{"compound": "interstitial H in amorphous InGaZnO4 (cooled at 3 K/ps)", "system": "mean over samples", "method": "DD-PBE0 + transition-state theory with r2SCAN prefactors", "remark": "a learned potential made the glass; the activation energy is too high, to judge by measurements", "log10 of the defect's diffusivity in cm²/s (at 100 °C, Fermi level at the conduction band minimum, with trapping at charge -1)": -17.6, "log10 of the defect's diffusivity in cm²/s (at 200 °C, Fermi level at the conduction band minimum, with trapping at charge -1)": -14.2}